formula & space group & theory & calculated lowest direct bandgap [eV] \\
\hline
ZnGaAsO & Pca2_1 & DD-PBE0 & 1.117 \\